DFT results

With RPBE on rescaled rev-vdW-DF2 geometries, we obtain for interstitial H in the Ru(10-11) subsurface (1.5 H atoms/nm², most stable site up to 2.15 Å deep) (remark: the same calculation in rev-vdW-DF2 missed its lab check on pure metals) an absorption energy (H taken from gaseous ½ H2, negative if exothermic) of 0.54 eV and an energy relative to H on the surface of 1.03 eV. With BEEF-vdW on rescaled rev-vdW-DF2 geometries, we obtain for subsurface interstitial F under the Si-terminated hexagonal MoSi2(10-11) surface (1.4 F atoms/nm², most stable site up to 2.15 Å deep) (remark: the same calculation in rev-vdW-DF2 missed its lab check on pure metals) an absorption energy (F taken from gaseous HF minus ½ H2, negative if exothermic) of 3.51 eV and an energy relative to F on the surface of 4.72 eV.